Calculated properties

Within HSE06 with spin–orbit coupling, monoclinic BiRuSe (P2_1/c) is found to have an intrinsic carrier density at 600 K of 3.9e+16 cm⁻³ and an intrinsic carrier density at 900 K of 1.3e+18 cm⁻³.